Simulation summary

1. Ir4MgZnAl2 (I4/mmm): DFT (LDA) electronic DOS in a window of about ±0.2 eV centered on the Fermi energy 0.316 states/eV per atom
2. NiAgPd2In2 (P3m1), +2% (11-20) biaxial strain: optB86b-vdW electronic DOS in a window of about ±0.2 eV centered on the Fermi energy 0.457 states/eV per atom
3. Au3Ni4In2 (C2/m), under biaxial strain of +2% in the (001) plane, other dimensions fixed: vdW-DF3-opt1 electronic DOS in a window of about ±0.2 eV centered on the Fermi energy 0.572 states/eV per atom
4. Ca3LaSe4 (Cmmm): hybrid DFT (HSE06) electronic DOS in a window of about ±0.2 eV centered on the Fermi energy 0.230 states/eV per atom
5. Cr4Zn2CS (P-3m1): BLYP (remark: not the ground state) electronic DOS in a window of about ±0.2 eV centered on the Fermi energy 0.931 states/eV per atom, electron spin polarization in an energy window around EF 15.35 %, largest on-site spin moment 0.766 μB
6. Hf2ZrVN4 (Pmmm), under 9 GPa: HISS electronic DOS in a window of about ±0.2 eV centered on the Fermi energy 0.190 states/eV per atom, electron spin polarization in an energy window around EF -2.28 %, largest on-site spin moment 2.186 μB
7. Pd2Si (Fm-3m): DFT (LDA) electronic DOS in a window of about ±0.2 eV centered on the Fermi energy 0.587 states/eV per atom, Fermi velocity averaged over the Fermi surface 5.578 10⁵ m/s
8. Ca3CoO (Pm-3m): hybrid DFT (HSE06) electronic DOS in a window of about ±0.2 eV centered on the Fermi energy 0.450 states/eV per atom, electron spin polarization in an energy window around EF -4.63 %, largest on-site spin moment 1.978 μB
9. SiC (P-4m2), under biaxial strain of +1% in the (001) plane, other dimensions fixed: N12 electronic DOS in a window of about ±0.2 eV centered on the Fermi energy 0.215 states/eV per atom, strain-induced change in total energy 2.505 meV per atom, ⟨σ∥⟩ (tension positive) 4.011 GPa
10. BaCd2Al (Cmcm), lattice fixed to that of BaZn2Al: DFT-PBEsol electronic DOS in a window of about ±0.2 eV centered on the Fermi energy 0.480 states/eV per atom
11. ScNbP2 (P4/mmm): OFR2 electronic DOS in a window of about ±0.2 eV centered on the Fermi energy 0.546 states/eV per atom, Fermi velocity averaged over the Fermi surface 5.977 10⁵ m/s
12. CrSbO4 (Cmmm): DFT (LDA) electronic DOS in a window of about ±0.2 eV centered on the Fermi energy 0.223 states/eV per atom, electron spin polarization in an energy window around EF 61.59 %, largest on-site spin moment 2.566 μB
13. In4AlNSb4 (R3m): hybrid DFT (HSE06) electronic DOS in a window of about ±0.2 eV centered on the Fermi energy 0.091 states/eV per atom
14. YCoGa5 (P4/mmm), +1.5% biaxial strain in the (001) plane: vdW-DF-cx electronic DOS in a window of about ±0.2 eV centered on the Fermi energy 0.287 states/eV per atom
15. Gd2Co2B3C (P1): hybrid DFT (HSE06) electronic DOS in a window of about ±0.2 eV centered on the Fermi energy 0.213 states/eV per atom, electron spin polarization in an energy window around EF 2.32 %, largest on-site spin moment 7.031 μB
16. La4Rh2Cu3Au (Cm): MGGAC electronic DOS in a window of about ±0.2 eV centered on the Fermi energy 0.609 states/eV per atom